DFT results

crystal & case & theory & remark & quadrupole coupling C_Q of ¹⁷O [MHz] \\
\hline
a-InGaZnO$_{4}$ at a low density of 5.24 g/cm³ & O atom (bonded to 2 In and 1 Zn; 3.21 Å from the defect) at interstitial H (charge -1; as H on metal; nearest metals Ga at 1.6 Å, Zn at 3.1 Å, Zn at 3.2 Å, Ga at 3.2 Å and Zn at 3.3 Å) & HSE06 on r2SCAN geometries & such values missed their lab check; a learned potential made the glass; usually not the lowest form at this charge & 5.31 \\